Simulation summary

Within DFT-r2SCAN, MnRuAl2 (space group P4/mmm) is found to have a volume of 13.7 Å³/atom.